DFT results

compound; symmetry; case; functional; result; measured
Ge₅Si₂C₉; P1; Sb_Ge (site 2 of 5), substitution level 1/15; GGA-PBEsol; substitution energy 1.35 eV; -
Bi2WO6; C2/m; -; r²SCAN; "a 16.23 Å; length of lattice vector b 3.818 Å; unit-cell parameter c 8.254 Å; mass per unit volume 9.264 g/cm^3; average nearest-neighbour interatomic distance 2.055 Å; conventional unit-cell parameter β 102.0 degrees"; Bi2WO6 (Pca21): density 9.5 g/cm³
InSrGeH; P3m1; -; PET-OMAD-S+D3(BJ) (machine-learned potential); bulk modulus B 47 GPa; -
Al₂Ag₃Au₃; P6̄2m; Au_Ag⁰, 24 atoms per supercell, pure elements as reference; SevenNet-0 (machine-learned potential); defect formation enthalpy ΔH_f -0.16 eV; -